Calculated properties

According to r2SCAN meta-GGA, Ru5Ti4W (P4/mmm, #123) has an average Bader volume of Ti of 9.0 Å3, an average Bader volume of W of 15.1 Å3 and an average Bader volume of Ru of 18.7 Å3.
According to r2SCAN meta-GGA, HfRhIr2 (P4/mmm) has an average Bader volume of Hf of 11.1 Å3, an average Bader volume of Rh of 15.1 Å3 and an average Bader volume of Ir of 17.4 Å3.
At the r2SCAN+rVV10 level, KPb2Br5 (I4/mcm) shows an average Bader volume of K of 21.9 Å3, an average Bader volume of Pb of 23.8 Å3 and an average Bader volume of Br of 35.4 Å3.
At the r2SCAN meta-GGA level, Ba4O12Pa3V (Im-3m, #229) shows an average Bader volume of Ba of 24.7 Å3, an average Bader volume of Pa of 15.4 Å3, an average Bader volume of V of 10.6 Å3 and an average Bader volume of O of 14.9 Å3.